DFT results

Calculations on tetragonal Sc-Ir-In compound Sc4IrIn3 (space group P4/mmm, No. 123) with r²SCAN yield an interband ε2 at 0.5 eV of 56, an interband ε2 at 0.75 eV of 30, an interband ε2 at 1 eV of 28, an interband ε2 at 1.25 eV of 22, an interband ε2 at 1.5 eV of 19 and an interband ε2 at 2 eV of 17.
With r²SCAN, we obtain for Y6MgS8 (space group Fm-3m) an interband ε2 at 0.5 eV of 1.4, an interband ε2 at 0.75 eV of 0.66, an interband ε2 at 1 eV of 0.37, an interband ε2 at 1.25 eV of 0.48, an interband ε2 at 1.5 eV of 2.2 and an interband ε2 at 2 eV of 1.7.
Calculations on hexagonal calcium copper silicide (CaCuSi) (space group P-6m2, No. 187) with r²SCAN yield an interband ε2 at 0.5 eV of 0.45, an interband ε2 at 0.75 eV of 6.2, an interband ε2 at 1 eV of 19, an interband ε2 at 1.25 eV of 20, an interband ε2 at 1.5 eV of 15 and an interband ε2 at 2 eV of 13.
With r²SCAN, we obtain for HfZr2As2 (space group P4/mbm) an interband ε2 at 0.5 eV of 51, an interband ε2 at 0.75 eV of 52, an interband ε2 at 1 eV of 42, an interband ε2 at 1.25 eV of 33, an interband ε2 at 1.5 eV of 25 and an interband ε2 at 2 eV of 16.
Calculations on tetragonal Ta-Mn-Rh compound Ta3Mn2Rh (space group P4/mmm, No. 123) with r²SCAN yield an interband ε2 at 0.5 eV of 81, an interband ε2 at 0.75 eV of 45, an interband ε2 at 1 eV of 40, an interband ε2 at 1.25 eV of 31, an interband ε2 at 1.5 eV of 27 and an interband ε2 at 2 eV of 28.
With r²SCAN, we obtain for hexagonal Ca-Y-Zn compound CaY2Zn6 (space group P6/mmm, No. 191) an interband ε2 at 3 eV of 5.7 and an interband ε2 at 5 eV of 8.2.
Calculations on orthorhombic Ba-Mg-Al compound BaMg10Al2 (space group Fmmm, No. 69) with r²SCAN yield an interband ε2 at 0.5 eV of 110, an interband ε2 at 0.75 eV of 86, an interband ε2 at 1 eV of 63, an interband ε2 at 1.25 eV of 53, an interband ε2 at 1.5 eV of 39 and an interband ε2 at 2 eV of 19.
Calculations on tetragonal strontium platinum germanide (SrPt4Ge2) (space group P42/mnm, No. 136) with r²SCAN yield an interband ε2 at 3 eV of 12 and an interband ε2 at 5 eV of 6.0.